a-InGaZnO₄ at a low density of 5.24 g/cm³, In atom (neighbours O at 2.05, 2.10, 2.14, 2.16 and 2.58 Å; nearest metal Zn at 3.07 Å; 2.85 Å from the defect) at an O vacancy holding two H (charge +1; as one H on metal and a hydroxyl; the missing O was bonded to 1 In, 1 Ga and 1 Zn; nearest metals Ga at 1.7 Å, Zn at 2.0 Å, Zn at 2.9 Å, In at 3.0 Å and In at 3.6 Å)
functional: LAK on r2SCAN geometries
remark: not checked against measurements; a learned potential made the glass; the isotropic part lacks core polarization
isotropic ¹¹⁵In hyperfine coupling: 286 MHz
principal ¹¹⁵In hyperfine value (smallest in size): 284 MHz
principal ¹¹⁵In hyperfine value (middle in size): 285 MHz
principal ¹¹⁵In hyperfine value (largest in size): 290 MHz